Calculated properties

monoclinic HfO2 (space group P21/c), nearest-neighbor Lu_Hf–Si_Hf pair, defect charge -1, C1 point symmetry by HSE06 at r²SCAN's lattice -> mean distance from Si to 3 O neighbours (for the defect's Si) 1.659 Å